Within PBEsol on r²SCAN geometries, an P atom occupying an Ru site in amorphous Ru50Ti50 (site-averaged) (remark: the same calculation in r2SCAN missed its lab check; a learned potential made the glass; sites were chosen for an easy hop of the host's atom) is found to have a difference in vacancy-mediated diffusion activation energy from Ru self-diffusion, taken as barrier difference less vacancy binding energy of -0.31 eV.